Calculated properties

Crystal	Space group	Case	Method	Remark	Result
orthorhombic Au8S	Immm	starting from the Immm structure	PBEsol	-	density of states within about 0.2 eV of the Fermi level 0.332 states/eV per atom
Ca2ZnO3	Immm	-	PET-OMat-S (machine-learned potential)	-	volume 12.8 Å³ per atom
cubic CoAgK2F6	Fm-3m	-	MACE-MPA-0 (machine-learned potential)	without LO-TO splitting	highest zone-center phonon frequency 389 cm⁻¹
trigonal MnCd3As2I2	P3m1	-	PBE	doubtful	density of states within about 0.2 eV of the Fermi level 0.108 states/eV per atom; spin polarisation near the Fermi level -41.39 %
orthorhombic InAuF4	Cmmm	-	PBE+D3	doubtful: it includes the strain energy of another functional's geometry	formation energy -1.65 eV per atom
trigonal AgRb2I3	P-3m1	in the K2AgI3 lattice	r²SCAN	-	theoretical band gap 3.09 eV
hexagonal Fe2Y	P63/mmc	-	SevenNet-l3i5 (machine-learned potential)	-	lowest optical phonon at the zone centre (negative if imaginary) 77.65 cm⁻¹
rhombohedral Cu3Co	R-3m	-3% (11-20) biaxial strain	MACE-MPA-0 (machine-learned potential)	-	volume 11.3 Å³ per atom
GaInS2	-	ultrathin sheet	PBEsol	doubtful	electron affinity 4.21 eV
trigonal Pb4SeTe3	P3m1	-	SCAN	doubtful	mean electron effective mass 0.87 electron masses
orthorhombic GeSnO2	Pma2	-	MACE-MPA-0 (machine-learned potential)	doubtful: it includes the strain energy of another functional's geometry	formation energy -1.29 eV per atom
tetragonal SnInTe2	P4/mmm	-0.5% (001) biaxial strain	r²SCAN	without LO-TO splitting	highest zone-center phonon frequency 94 cm⁻¹
tetragonal Al5CuTa2	P4/mmm	-	PET-MAD-S 1.6 (machine-learned potential)	-	volume 15.3 Å³ per atom
NaLaTi2O6	I-42m	-1.2% biaxial strain in the (100) plane	PBE	-	energy relative to the unstrained cell 3.971 meV/atom; mean in-plane stress, positive in tension -4.300 GPa
tetragonal YSi2NbO8	I-4	-0.75% (100) biaxial strain	PBEsol	-	hole mass (harmonic mean over directions) 1.419 m_e; energy relative to the unstrained cell 1.409 meV/atom; mean in-plane stress, positive in tension -2.757 GPa
monoclinic Al3Ni2Co	P21/m	-	LAK	-	density of states within about 0.4 eV of the Fermi level 0.534 states/eV per atom